DFT results

We ran DFT (r2SCAN) on the (Ca_Hf + H_i) complex in baddeleyite-type HfO2 (charge -1, C1 symmetry, local vibrational mode: the highest of 3, mainly a stretch of O-H) (remark: rough, as the stretch pulls hard on its neighbours) and found that its harmonic wavenumber is 3169 cm-1, its harmonic wavenumber (D in place of the defect's H) is 2312 cm-1 and its harmonic wavenumber (¹⁸O in place of ¹⁶O at an O 0.99 Å from the defect's H) is 3158 cm-1.
We ran DFT (r2SCAN) on N on O's site next to N on O's site in Si2N2O (Cmc21) (charge +2, C1 but nearly Cs symmetry, local vibrational mode: the 2nd highest of 2, in a phonon gap) (remark: its lab check passed, but had no case like this) and found that its harmonic wavenumber is 843 cm-1 and its harmonic wavenumber (¹⁵N in place of ¹⁴N at both of the defect's N) is 817 cm-1.
We ran RPBE at r2SCAN's lattice on the (F_O + V_Si) complex in alpha-quartz SiO2 (charge 0, C1 symmetry, local vibrational mode: the 2nd highest of 2, mainly a stretch of Si-F, in a phonon gap) (remark: its lab check passed, but had no case like this) and found that its harmonic wavenumber is 932 cm-1.
When the (H_i + H_i) complex in θ-Al2O3 (charge 0, Cs symmetry, local vibrational mode: the highest of 5, mainly a stretch of H-H) is calculated with DFT (r2SCAN), the harmonic wavenumber is 4413 cm-1 and the harmonic wavenumber (D in place of H at both of the defect's H) is 3122 cm-1.
We ran ωB97X-D3(BJ) on gaseous SeS2 (name: selenium disulfide) and found that its harmonic wavenumber (mode 1 of 3 in ascending order) is 200 cm-1, its harmonic wavenumber (mode 2 of 3 in ascending order) is 471 cm-1 and its harmonic wavenumber (mode 3 of 3 in ascending order) is 538 cm-1.
When the band of the rock of SiH2 bonded to Cl and Si (mixed with the motion of the slab's own bonds; one mode per cell) at the reacting site after the step SiH3Cl(g) → SiH2Cl* + H* (at the two atoms of one dimer (bare Si and bare Si)) on clean Si(001)-2×1 (2.4 nm² cell) is calculated with DFT (PBEsol) (remark: the product may have lower forms), the harmonic wavenumber is 467 cm-1.
We ran DFT (r2SCAN) on the (Ta_Hf + H_i) complex in HfZrO4 (Pc) (polar orthorhombic phase, Hf and Zr in alternate (001) planes, charge 0, C1 symmetry, local vibrational mode: the 2nd highest of 3) and found that its harmonic wavenumber is 1268 cm-1 and its harmonic wavenumber (D in place of the defect's H) is 930 cm-1.
When the (Cl_S + H_i) complex in molybdenite (MoS2) (P6_3/mmc) (2H polytype, at the measured lattice, charge 0, Cs symmetry, local vibrational mode: the 4th highest of 5, mostly of atoms other than the defect's H, in a phonon gap) is calculated with DFT (r2SCAN) (remark: its lab check passed, but had no case like this), the harmonic wavenumber is 268 cm-1 and the harmonic wavenumber (³⁷Cl in place of ³⁵Cl at a Cl 1.86 Å from the defect's H) is 264 cm-1.
When the band of the Al-Cl stretch of Cl bonded to Al and Mo (mixed with the motion of the slab's own bonds; 3 modes per cell) at the reacting site after the step MoOCl4 → MoOCl3* + Cl* on clean (111) surface of aluminum (cell area 1.1 nm²) is calculated with r2SCAN+rVV10 (remark: such values missed their lab check in r2SCAN+rVV10; the product may have lower forms), the harmonic wavenumber (intensity-weighted mean) is 323 cm-1.
We ran rev-vdW-DF2 on the band of the symmetric N-H stretch of weakly hydrogen-bonded NH2 bonded to Si (3 modes per cell) at the reacting site before the step N-H* + HfCp(NMe2)3 → N-Hf(C5H5)(NMe2)2* + HNMe2 on β-Si3N4(0001) surface terminated with 6.0 NH2 and 6.0 NH per nm² (cell area 1.5 nm²) (remark: such values missed their lab check in r2SCAN+rVV10) and found that its harmonic wavenumber (intensity-weighted mean) is 3391 cm-1.
When the band of the up-and-down vibration of H bonded to three Mo (mixed with the in-plane vibration of H bonded to three Mo; one mode per cell) at the reacting site before the step Br* + H* → HBr (earlier: HBr dissociates at a bond to H) on clean (110) surface of molybdenum (cell area 1.1 nm²) is calculated with r2SCAN+rVV10 (remark: such values missed their lab check in r2SCAN+rVV10), the harmonic wavenumber is 1181 cm-1 and the harmonic wavenumber with D in place of H is 835 cm-1.
We ran r2SCAN+rVV10 on the band of the O-H stretch of hydrogen-bonded OH bonded to two Ga (the 4th highest in wavenumber of 4 such; 2 modes per cell) on hydroxylated β-Ga2O3(010) bearing 5.8 terminal OH and 5.8 μ-OH per nm² (cell area 1.4 nm²) (remark: such values missed their lab check in r2SCAN+rVV10; noisy force constants) and found that its harmonic wavenumber (intensity-weighted mean) is 2932 cm-1 and its harmonic wavenumber with D in place of H is 2143 cm-1.